| formula | symmetry | theory | collinear spin Hall conductivity from r2SCAN with spins parallel to the spin current [ħ/e S/cm] | intrinsic spin Hall conductivity calculated with r²SCAN [ħ/e S/cm] |
|---|---|---|---|---|
| ζ-Ta4C3 | R-3m | r2SCAN, intrinsic part, bands filled at 300 K | 32 | -622 |